Simulation summary

an O vacancy near the interface of Al2O3 on 4H-SiC(0001) (2.2 Å into the amorphous Al2O3 from interface 2, the C face, (000-1), of 4H-SiC against Al2O3, at a site bonded to 3 Al) was studied in TASK (remark: one site in one model; a metastable level in HSE06; includes a wider rearrangement of the stack; not converged with the cell's size; a lower structure may be missing; the same calculation in HSE06 missed its lab check), where its transition level above valence band of 4H-SiC (+2/+1) equals 1.50 eV.

the polar dissociation of an isolated WOF4(AsH3) molecule to WOF4⁻ and AsH3⁺ by electron impact was studied in PBE0-D3(BJ)//ωB97X-D3(BJ) (remark: not checked against measurements), where its thermochemical threshold energy at 0 K equals 7.76 eV.

the reaction MoO(Cp)* → Mo(Cp)* + O* on Mo(111) was studied in harmonic transition-state theory on RPBE//rev-vdW-DF2, where its log10 of the forward rate constant in s⁻¹ (200 °C) equals 8.9, its log10 of the forward rate constant in s⁻¹ (300 °C) equals 9.8, its log10 of the forward rate constant in s⁻¹ (400 °C) equals 10.3 and its log10 of the backward rate constant in s⁻¹ (300 °C, per site at unit coverages) equals 5.7.

Within ωB97M-V//PBE0-D3(BJ), the gas-phase reaction HfCl3I → HfCl3 + I (remark: not checked against measurements) is found to have a bond dissociation enthalpy at 298 K of 339.0 kJ/mol, a Gibbs energy of reaction at 298 K and 1 bar of 300 kJ/mol, a Gibbs energy of reaction at 500 K and 1 bar of 272 kJ/mol and a Gibbs energy of reaction at 700 K and 1 bar of 245 kJ/mol.

The etch step (*O)Si(OH)3 + H2O(g) → *OH + Si(OH)4(g) (H2O breaking the last Si-O back bond; once the site has reacted with 2 H2O) on OH-functionalized amorphous SiO2 at 4.1 OH/nm² (initial d(Si-O) = 1.62, 1.63, 1.63, 1.63 Å at the reacting Si, 1.63 Å bond broken, cell area 1.45 nm²) was studied in r2SCAN+rVV10 (remark: one patch of a glass that a learned potential made; one site of one small amorphous model; the surface is metastable, as it has a lower form), where its Si-O distance at the transition state (a bond that the reaction forms) equals 1.74 Å, its O-H distance at the transition state (a bond that the reaction forms) equals 1.26 Å, its O-H distance at the transition state (a bond that the reaction breaks) equals 1.15 Å, its Si-O distance at the transition state (a bond that the reaction breaks) equals 2.00 Å and its lower bound on the transition state's imaginary frequency equals 820 cm-1.

the reaction SiI* → I* + Si* on Ni/Si-terminated NiSi(111) was studied in RPBE//rev-vdW-DF2 (remark: not checked against measurements), where its reaction energy (each species adsorbed separately) equals -0.31 eV.

the gas-phase reaction CoCp(CO)2 + SiH(NH2)3 → CoH(CO)2 + Si(NH2)3(cyclo[CHCHCHCHCH]) (second reactant: a molecular model of a hydride on nitride; surface modeled: silicon nitride) was studied in PBE0-D3(BJ)//ωB97X-D3(BJ) (remark: not checked against measurements), where its reaction enthalpy at 298 K equals 181.3 kJ/mol.

Within r2SCAN, the anti-phase boundary on the (110) plane in cubic ZnSe (zinc(II) selenide) (No. 216) (offset in-plane from the ideal structure, biaxially tensile-strained by 2% parallel to the plane) is found to have an expansion normal to the fault of 0.164 Å.

Within r2SCAN+rVV10, an inhibitor layer of ethanol (bound by EtOH + OH* → C2H5O* + H2O) on a-TiO2 with an OH site density of 4.1 sites/nm² (lateral cell area 1.46 nm², 0.7 molecules per square nanometre) (remark: one patch of a glass that a learned potential made; sensitive to the site) is found to have a fraction of the surface covered by the molecules' van der Waals spheres of 0.14, a diameter of the widest opening of 9.8 Å and a mean height of the molecules' top atoms above the surface of 1.3 Å.

An O atom (bonded to 1 In and 2 Ga at 1.87 to 2.39 Å) in amorphous phase of In-Ga-Zn-O with 1:4:1 cation stoichiometry (quenched structure 1, no defects) was studied in HSE06 on r2SCAN geometries (remark: such values missed their lab check; a learned potential made the glass), where its quadrupole coupling C_Q of ¹⁷O equals 5.02 MHz.

the 180° polarization domain wall on (11-20) in wurtzite-structure Al0.500Sc0.500N (a-plane (armchair) inversion domain boundary, one random occupation of 240 lattice sites) was studied in PBEsol on r2SCAN+rVV10 geometries (remark: not checked against measurements), where its wall energy equals 115 mJ/m².

Within HSE06 on r2SCAN geometries, an O atom (bonded to 2 In, 1 Ga and 1 Zn; 2.57 Å from the defect) at an O vacancy (charge +2; the missing O was bonded to 2 In and 1 Zn; nearest metals Zn at 2.0 Å, In at 2.0 Å, In at 2.6 Å, Ga at 3.1 Å and Ga at 3.2 Å) in amorphous InGaZnO4 (cooled at 270 K/ps) (remark: such values missed their lab check; a learned potential made the glass) is found to have a quadrupole coupling C_Q of ¹⁷O of 3.64 MHz.

vacant O site near the boundary between non-crystalline HfO2 and non-crystalline In3GaZn2O8 (2.9 Å into the amorphous In3GaZn2O8 from interface 1, total charge +1, reaction: H in the O vacancy → the vacancy + H on a nearby anion) was studied in r2SCAN + harmonic transition-state theory (remark: one path at one site in one model; the products have a lower arrangement; only H's modes are counted; no tunnelling; not checked against measurements), where its kinetic isotope effect on the reverse rate, hydrogen over deuterium (at 125 °C) equals 4.7 and its kinetic isotope effect on the reverse rate, hydrogen over deuterium (at 400 °C) equals 2.6.

Within transition-state theory on optB88-vdW//r2SCAN+rVV10, HfCl4 adsorbed on a full inhibitor layer of aniline (bound by aniline + OH* → C6H6N* + H2O; 4.5 per nm²) on a-Al2O3 with an OH site density of 7.2 sites/nm² (1.11 nm² periodic slab, gas held at 10 Pa) (remark: not checked against measurements; one patch of a glass that a learned potential made; the slab has a lower form; with estimated vibrations) is found to have a log10 of the equilibrium fractional coverage by the intact molecule, ignoring reactions (250 °C) of -9.1.

gaseous Hf(OSi(NH2)3)(CH3)2Cp was studied in ωB97X-D3(BJ), where its dipole moment equals 1.78 D.

The Al interstitial (Al(i)) in orthorhombic Si2CN4 (silicon carbodiimide nitride) (No. 41) was studied in DD-RSH-CAM, where its distance from the Al atom to its nearest neighbour, N (charge +3) equals 1.92 Å, its distance from the Al atom to its nearest neighbour, N (charge +2) equals 1.88 Å, its distance from the Al atom to its nearest neighbour, N (charge +1) equals 1.80 Å, its distance from the Al atom to its nearest neighbour, N (charge 0) equals 1.86 Å, its distance from the Al atom to its nearest neighbour, N (charge -1) equals 1.88 Å and its distance from the Al atom to its nearest neighbour, N (charge -3) equals 1.94 Å.

MoOI4/MoSi2(10-11) (hexagonal phase, Si termination) was studied in optB88-vdW//rev-vdW-DF2 (remark: the same calculation in rev-vdW-DF2 missed its lab check), where its adsorption energy (negative if bound) equals -3.82 eV and its formation energy (against Mo(s), HI(g), H2O(g) and H2(g)) equals -5.15 eV.

An O atom (bonded to 1 In and 3 Zn; 3.01 Å from the defect) at interstitial H (charge -1; as H on metal; nearest metals Ga at 1.6 Å, Ga at 2.5 Å, Zn at 2.8 Å, Zn at 2.9 Å and Zn at 3.4 Å) in amorphous phase of In-Ga-Zn-O with 1:3:2 cation stoichiometry was studied in HSE06 on r2SCAN geometries (remark: such values missed their lab check; a learned potential made the glass; usually not the lowest form at this charge; includes a lasting rearrangement of the glass), where its quadrupole coupling C_Q of ¹⁷O equals -3.12 MHz.

the gas-phase ligand exchange TiF4 + AlI3 → TiF3I + AlFI2 was studied in PW6B95-D3(BJ)//ωB97X-D3(BJ) (remark: not checked against measurements), where its reaction enthalpy at 298 K equals 8.0 kJ/mol.

Hf on Mo's site in 2H-MoSe2 (P63/mmc) (in the growth that favours it most, with chemical potentials relative to the elements of -2.36 eV for Hf and 0 eV for Mo) was studied in r2SCAN+rVV10 with HSE06 band edges (remark: a lower state may be missing; the defect may not keep this charge in a larger cell; not checked against measurements), where its formation energy with Fermi level at valence band top (charge +1) equals 1.99 eV.

Within RPBE-D3//r2SCAN+rVV10, SiH2(NHtBu)2 adsorbed on Si(100)-(2×1), with one H on each dimer atom (coverage 0.42 per nm², intact) (remark: not checked against measurements) is found to have an adsorption energy (negative if bound) of -0.48 eV.

Within PBEsol ΔSCF on r2SCAN+rVV10 geometries, a Si atom (in ClH3NSi; bonded to H, N and Cl, and to N of the surface) of the adsorbed product of the step N-SiHCl2* + NH3 → N-SiHCl(NH2)* + HCl (earlier: SiHCl3 binds at N-H and loses Cl as HCl) on β-Si3N4(0001) with 6.0 NH2 and 6.0 NH per nm² (coverage 0.67 per nm²) (remark: not checked against measurements; the product may have lower forms) is found to have a core-level Si 2p3/2 binding-energy shift (relative to Si bonded to H and 3 Cl in gaseous SiHCl3) of -3.43 eV.

A surface O atom (bonded to 3 Hf, and to Hf of the adsorbate; 1.3 Å below the adsorbate-free surface's top heavy atom) beside the adsorbed product of the step O-H* + HfCp(NMe2)3 → O-Hf(NMe2)3* + CpH on hydroxylated monoclinic HfO2(-111), with 2.3 terminal OH and 2.3 bridging OH per nm² (coverage 0.76 per nm²) was studied in r2SCAN+rVV10 (remark: the product may have lower forms), where its shortest bond length O-Hf equals 2.20 Å, its longest bond length O-Hf equals 2.28 Å and its bond length O-Hf (to the adsorbate) equals 2.19 Å.

Within r2SCAN, Ga substituting for Zr (GaZr) in m-zirconium oxide (net charge -1 e) is found to have a distance from Ga to O (the 4th nearest O) of 2.07 Å, a stretching force constant between Ga and O (the 4th nearest O) of 0.2 eV/Å², a distance from Ga to O (the 5th nearest O) of 2.11 Å, a stretching force constant between Ga and O (the 5th nearest O) of -0.3 eV/Å², a distance from Ga to O (the 6th nearest O) of 2.21 Å and a stretching force constant between Ga and O (the 6th nearest O) of -2.1 eV/Å².